DFT results

unsupported (001) nanosheet comprising 6 cationic layers of orthorhombic Pca21-ZrO₂, polar axis c, 1×2 cell, with 2 × (OH⁻ added on the positive face and H⁺ added on the negative face), doped with 1 Sn for Zr per 53 Å² cell, dopants in the outermost cation layer at the polarization's negative face
functional: r2SCAN on r2SCAN+rVV10 geometries
remark: not checked against measurements
solution energy (taking up rutile SnO2 and giving off monoclinic ZrO2): 0.197 eV per Sn